HISS run on O vacancy with added Cl near the interface of Al2O3 on cation-terminated In0.5Ga0.5As(001), 0.1 Å into In0.5Ga0.5As from interface 1 (cation-terminated top (001) face of In0.5Ga0.5As, in contact with Al2O3) (remark: one site in one model; one charge is only metastable; includes a wider rearrangement of the stack; its depth differs with its charge; the same calculation in HSE06 missed its lab check) finished: thermodynamic charge transition level ε(+1/0) referenced to the In0.5Ga0.5As valence band maximum = 1.58 eV, thermodynamic charge transition level ε(+1/-1) referenced to the In0.5Ga0.5As valence band maximum = 0.89 eV